* Mg2ZnO3 (P-3m1), Cl substituting for O (next to 3 Mg and 3 Zn), 1 in 12: HSE06 (remark: doubtful) total spin magnetic moment of the cell 0.500 Bohr magnetons, maximum atom-resolved spin moment 0.062 Bohr magnetons
* Fe₂RuPb (110) surface (Fm-3m), 4.3 Å film: PBE (remark: doubtful: it includes the strain energy of another functional's geometry) specific surface energy 0.52 J m⁻²
* monoclinic ZrO₂ (010) surface, 5.2 Å film: LDA E_vac − E_VBM 4.22 eV
* AlCu (R-3m): LDA DOS near EF (about ±0.2 eV) 0.326 states/eV per atom, mean carrier speed at the Fermi energy 9.762 10⁵ m/s
* NbP2 (C2/m), (100) surface, 11.6 Å film: LDA (remark: doubtful: it includes the strain energy of another functional's geometry) specific surface energy 2.49 J m⁻²
* HfSiTe (P4/nmm), I substituting for Te, 1 in 8: PET-OMAD-S (machine-learned potential) (remark: doubtful: it includes the strain energy of another functional's geometry) ΔE_sub 0.01 eV
* ordered Hf₀.₂₅Ti₀.₂₅Zr₀.₅O₂ (C222): HSE03 calculated largest spacing between adjacent energy levels near the Fermi level 4.358 eV, calculated energy of the lowest unoccupied state relative to the highest occupied state 4.358 eV
* ordered WGe₀.₈Si₁.₂ (P1), Sb(Ge) (site 4 of 4), 1 in 8: PBE (remark: doubtful: it includes the strain energy of another functional's geometry) ΔE_sub 1.71 eV